Computed values

- BaCoP2O7 (P-1), (010) surface, ending in O over O and O: r2SCAN+U local magnetic moment of the topmost Co atoms 2.59 μ_B
- Co₂Ho₃Ge₃ (Cmcm), (100) facet, outermost layer Co2Ho3Ge3, subsurface Co2Ho3Ge3: r²SCAN (remark: 4f moments left out) local magnetic moment of the topmost Co atoms 1.72 μ_B
- AlFeZnO₄ (Imma), (001) facet, outermost layer a half-occupied layer of Al₂O₄, subsurface Zn: r2SCAN+U local magnetic moment of the topmost Fe atoms 3.90 μ_B
- MnTiSi₂ (Pbam), (010) facet, outermost layer a half-occupied layer of Mn, subsurface 2 Ti: r²SCAN local magnetic moment of the topmost Mn atoms 3.69 μ_B
- CrAlF₆ (R3̄), (101̄4) facet, outermost layer 2 F, subsurface AlCrF₂: r2SCAN+U local magnetic moment of the topmost Cr atoms 2.25 μ_B
- MnK₂P₂S₆ (P2₁/c), (011) facet, outermost layer KS₂, subsurface K: r2SCAN+rVV10 local magnetic moment of the topmost Mn atoms 4.37 μ_B
- PdAs₂F₁₂ (P1̄), (001) facet, outermost layer F, subsurface F, F and As: r2SCAN+rVV10 local magnetic moment of the topmost Pd atoms 1.47 μ_B
- VZnO₃ (Cmcm), (010) facet, outermost layer O, subsurface ZnV: r2SCAN+U local magnetic moment of the topmost V atoms 0.69 μ_B
- olivine FePO₄ (Pnma), (110) facet, outermost layer O, subsurface O, P, a half-occupied layer of O, Fe, a half-occupied layer of O, O, O and P: r2SCAN+U local magnetic moment of the topmost Fe atoms 3.78 μ_B
- BaMn2Si2O7 (C2/c), (001) surface, ending in MnO over O: r2SCAN+U local magnetic moment of the topmost Mn atoms 3.81 μ_B
- CuHPO4 (R-3), (02-21) surface, ending in O (out of CuO) over H, 3 O, P, Cu (out of CuO), O, O, HPO, CuO, Cu, HPO, O, 2 O, 2 O, O, HPO, Cu, CuO, HPO, O, O and CuO: r²SCAN local magnetic moment of the topmost Cu atoms 0.61 μ_B
- Fe2(SO4)3 (R-3), (0001) surface, ending in Fe over 3 O: r2SCAN+U local magnetic moment of the topmost Fe atoms 3.65 μ_B
- Cs2MnSnTe4 (Fddd), (011) surface, ending in Cs over Te: r2SCAN+rVV10 local magnetic moment of the topmost Mn atoms 4.37 μ_B
- RuO₂ (P4₂/mnm), (101) facet, outermost layer O, subsurface Ru: r²SCAN local magnetic moment of the topmost Ru atoms 0.61 μ_B
- BaW2O6 (C2/m), (021) surface, ending in 2 O over W: r2SCAN+U local magnetic moment of the topmost W atoms 0.36 μ_B
- U₂KSe₆ (Immm), (011) facet, outermost layer Se, subsurface U: r2SCAN+rVV10 local magnetic moment of the topmost U atoms 1.61 μ_B
- Mn(H₂PO₄)₂·2H₂O (P2₁/c), (011) facet, outermost layer a half-occupied layer of H₄O₂, subsurface O, PO, H, HO, O, a half-occupied layer of H₄O₂ and H: r2SCAN+U+rVV10 local magnetic moment of the topmost Mn atoms 4.21 μ_B
- wolframite-type MoMnO₄, (001) facet, outermost layer O, subsurface O: r2SCAN+U local magnetic moment of the topmost Mn atoms 4.03 μ_B
- Co3Ni (Pm-3m), (110) surface, ending in half a plane of Co over CoNi: r²SCAN local magnetic moment of the topmost Co atoms 2.04 μ_B, local magnetic moment of the topmost Ni atoms 0.80 μ_B
- Al₂₀V₂Gd (Fd3̄m), (110) facet, outermost layer a half-occupied layer of VAl, subsurface 2 Al: r²SCAN local magnetic moment of the topmost Gd atoms 7.10 μ_B
- MnBa₂TeO₆ (Fm3̄m), (110) facet, outermost layer 2 O, subsurface Ba₂MnTeO₂: r2SCAN+U local magnetic moment of the topmost Mn atoms 3.96 μ_B
- GaFe₅ (Cmmm), (110) facet, outermost layer a half-occupied layer of Ga, subsurface Fe: r²SCAN local magnetic moment of the topmost Fe atoms 3.00 μ_B
- MoNaK₂F₆ (Fm3̄m), (110) facet, outermost layer 2 F, subsurface K₂NaMoF₂: r2SCAN+U local magnetic moment of the topmost Mo atoms 1.66 μ_B
- CuNi (Pmmn), (001) facet, outermost layer Cu, subsurface Ni: r²SCAN local magnetic moment of the topmost Ni atoms 0.63 μ_B
- NbMnO₄ (C2/m), (010) facet, outermost layer NbMnO4, subsurface NbMnO4: r2SCAN+U local magnetic moment of the topmost Mn atoms 3.26 μ_B
- Ca2ScMoO6 (P21/c), (10-1) surface, ending in O over O and O: r2SCAN+U local magnetic moment of the topmost Mo atoms 0.46 μ_B
- Fe₂Mn₃Si₃ (P6₃/mcm), (101̄1) facet, outermost layer Mn, subsurface FeSi: r²SCAN local magnetic moment of the topmost Mn atoms 3.68 μ_B, local magnetic moment of the topmost Fe atoms 2.38 μ_B
- betaI-CoLi₂SiO₄, (210) facet, outermost layer 2 Li, subsurface 2 O: r2SCAN+U local magnetic moment of the topmost Co atoms 2.42 μ_B
- Co₂LaGe₂ (I4/mmm), (001) facet, outermost layer a half-occupied layer of La, subsurface Ge: r²SCAN local magnetic moment of the topmost Co atoms 1.38 μ_B
- Cr₂Te₃ (P3̄1c), (101̄0) facet, outermost layer a half-occupied layer of Cr₂Te₄, subsurface Cr₃Te₄: r²SCAN local magnetic moment of the topmost Cr atoms 3.30 μ_B
- γ-MoCuO₄, (001) facet, outermost layer O, subsurface O, Cu, O, O, Mo, Cu, O, O, Mo, 2 O, O and O: r²SCAN local magnetic moment of the topmost Cu atoms 0.65 μ_B
- Al₂₀Cr₂La (Fd3̄m), (110) facet, outermost layer a half-occupied layer of CrAl, subsurface 2 Al: r²SCAN local magnetic moment of the topmost Cr atoms 3.40 μ_B